Computed values

Ti3GaC (space group Pm-3m) was studied in PBEsol, where its frequency of the lowest Γ-point optical mode (negative values denote imaginary frequencies) equals 166.1 cm^-1.
Within PET-OMat-S (machine-learned potential), InGa2BSb4 (space group R3m) is found to have a frequency of the lowest Γ-point optical mode (negative values denote imaginary frequencies) of 31.91 cm^-1.
Within MACE-MPA-0 (machine-learned potential), monoclinic Y2Pd6Al (space group C2/m) is found to have a frequency of the lowest Γ-point optical mode (negative values denote imaginary frequencies) of 45.60 cm^-1.
Within EAM (force field), Mg2NiCu3 (space group R-3m) is found to have a frequency of the lowest Γ-point optical mode (negative values denote imaginary frequencies) of 82.85 cm^-1.